{"formula": "HfSi4C5", "sg": "I-4", "case": "(100) surface, 7.1 Å film", "xc": "DFT (r2SCAN)", "calculated smallest direct gap [eV]": 0.230}
{"formula": "Au2O3(010) slab", "sg": "Fdd2", "case": "thickness t = 6.4 Å", "xc": "HSE06@PBE", "calculated smallest direct gap [eV]": 1.203}